DFT results

Within r2SCAN+rVV10, a Hf dopant on a Ti site in Rb₂Cu₂TiS₄ (space group P4₂/mcm) (1 in every 4 substituted) is found to have a ΔE_sub of 0.06 eV.

A Sr dopant on a Pb site in NaAuPbTe₂ (space group P1̄) (1 in every 6 substituted) was studied in SevenNet-l3i5 (machine-learned potential), where its ΔE_sub equals -2.70 eV.

Within DFT-HSE06, a Sc dopant on a Hf site in Hf₂Zr₃TiN₆ (space group C2/m) (1 in every 6 substituted) is found to have a ΔE_sub of -0.79 eV.

Within DFT-r2SCAN, V substituting for Ti in Ti4O5 (space group I4/m) (1 in 16) is found to have a ΔE_sub of 0.87 eV.

Within DFT-PBEsol, a Te dopant on a Sb site (next to 1 Al and 3 In) in InAl₅P₄Sb₂ (space group P3m1) (1 in every 6 substituted) is found to have a ΔE_sub of -0.16 eV.

A Br dopant on a F site in SrCuSF (space group P4/nmm) (1 in every 8 substituted) was studied in SCAN+rVV10 (remark: doubtful: it includes the strain energy of another functional's geometry), where its ΔE_sub equals 4.99 eV.

A Lu dopant on a Sc site (site 3 of 3) in Y₂Sc₃In₂N₇ (space group R3m) (1 in every 9 substituted) was studied in PET-MAD-S 1.6 (machine-learned potential), where its ΔE_sub equals 0.04 eV.

An As dopant on a Sb site (site 2 of 3) in SbS (space group P3̄m1) (1 in every 24 substituted) was studied in r2SCAN+D3(BJ) (remark: doubtful: it includes the strain energy of another functional's geometry), where its ΔE_sub equals 0.31 eV.

A Ru dopant on a Ca site in cubic calcium fluoride (1 in every 8 substituted) was studied in DFT-HSE06 (remark: doubtful: the cell's symmetry or starting geometry may have kept it from a lower structure), where its ΔE_sub equals 8.33 eV.

A Co dopant on a Ga site in hexagonal gallium(III) nitride (1 in every 18 substituted) was studied in DFT-r2SCAN (remark: doubtful: the run may have ended in a false, metastable or unconverged electronic or spin state), where its ΔE_sub equals 2.85 eV.

Within r2SCAN+D3(BJ)-ATM, a P dopant on an As site (next to 4 Ga) in InGaAsSb (space group P4̄m2) (1 in every 8 substituted) is found to have a ΔE_sub of 0.12 eV.

An As dopant on a P site (6-fold site) in ordered InP₀.₅Sb₀.₅ (space group P1̄) (1 in every 9 substituted) was studied in OFR2 (remark: doubtful: it includes the strain energy of another functional's geometry), where its ΔE_sub equals -0.13 eV.

A Bi dopant on a Pb site (next to 5 S and 1 Se) in ordered PbS₀.₇₅Se₀.₂₅ (space group Cmmm) (1 in every 16 substituted) was studied in MACE-MPA-0 (machine-learned potential), where its ΔE_sub equals 0.63 eV.

Within r2SCAN+SOC, a Ti dopant on a Hf site in Be₂Hf (space group P6/mmm) (1 in every 12 substituted) (remark: doubtful: it includes the strain energy of another functional's geometry) is found to have a ΔE_sub of 0.25 eV.

Within DFT-r2SCAN, a Sb dopant on a Ga site in NaCl-type gallium(II) telluride (1 in every 16 substituted) (remark: doubtful) is found to have a ΔE_sub of 0.56 eV.

A Ca dopant on a Tl site (4-fold site) in Tl₄ZrS₄ (space group C2/m) (1 in every 12 substituted) was studied in optPBE-vdW (remark: doubtful: it includes the strain energy of another functional's geometry), where its ΔE_sub equals -1.71 eV.

Si substituting for In (site 2 of 2) in In2Ga4BP7 (space group Cm) (1 in 4) was studied in DFT (LDA) (remark: doubtful: it includes the strain energy of another functional's geometry), where its ΔE_sub equals 0.46 eV.

A Si dopant on an Al site (site 1 of 3) in CuAl₅ (space group P4/mmm) (1 in every 20 substituted) was studied in DFT-PBEsol, where its ΔE_sub equals 0.34 eV.

A Sb dopant on a Si site in chalcopyrite cadmium silicon phosphide (1 in every 8 substituted) was studied in DFT-HSE06 (remark: doubtful: it includes the strain energy of another functional's geometry), where its ΔE_sub equals 2.42 eV.

Within DFT-PBEsol, a B dopant on a N site (next to 4 Al) in WMoAl₂N₄ (space group P3m1) (1 in every 16 substituted) (remark: doubtful: the cell isn't fully relaxed) is found to have a ΔE_sub of 6.94 eV.

An Au dopant on an Al site in B2 ruthenium aluminide (space group Pm3̄m) (1 in every 16 substituted) was studied in DFT-r2SCAN, where its ΔE_sub equals 2.97 eV.

A Sb dopant on an In site in B2 PdIn (1 in every 16 substituted) was studied in r2SCAN+rVV10 (remark: doubtful), where its ΔE_sub equals 0.94 eV.

Within r2SCAN+SOC, Ga substituting for Si in Sc3Zn4Si2 (space group P31m) (1 in 6) is found to have a ΔE_sub of 0.03 eV.

A Ca dopant on a Na site in NaBaAgSnSe₄ (space group I4̄) (1 in every 4 substituted) was studied in DFT-r2SCAN, where its ΔE_sub equals -0.29 eV.

Within DFT-r2SCAN, a Pd dopant on a Ge site in L12 Ni₃Ge (space group Pm3̄m) (1 in every 8 substituted) is found to have a ΔE_sub of 1.88 eV.

Within DFT-r2SCAN, Mo substituting for Sn in alpha-Sn (space group Fd-3m) (1 in 32) is found to have a ΔE_sub of 3.05 eV.

Within optB86b-vdW, a Sn dopant on an As site in In₃AlN₃As (space group P3m1) (1 in every 4 substituted) (remark: doubtful: it includes the strain energy of another functional's geometry) is found to have a ΔE_sub of 1.74 eV.

A Cu dopant on an Au site (next to 4 Ag and 8 Au) in Au₅Ag₄ (space group I4/mmm) (1 in every 15 substituted) was studied in PET-OMat-S (machine-learned potential), where its ΔE_sub equals 0.17 eV.

A N dopant on a S site in ordered Li₂S₀.₅Se₀.₅ (space group P4/mmm) (1 in every 4 substituted) was studied in MS-PBEl, where its ΔE_sub equals 4.86 eV.

Zn substituting for Ag (site 1 of 2) in Ag3PSe4 (space group I-42m) (1 in 12) was studied in DFT-PBEsol, where its ΔE_sub equals -0.24 eV.

Within DFT-r2SCAN, a W dopant on a Hf site in Hf₂Si (dihafnium silicide) (space group I4/mcm) (1 in every 16 substituted) is found to have a ΔE_sub of 1.00 eV.

A Ge dopant on a Si site (next to 1 Mo, 5 Si and 4 W) in HfW₂MoSi₈ (space group Fmmm) (1 in every 16 substituted) was studied in DFT-HSE06 (remark: doubtful: it includes the strain energy of another functional's geometry), where its ΔE_sub equals 0.60 eV.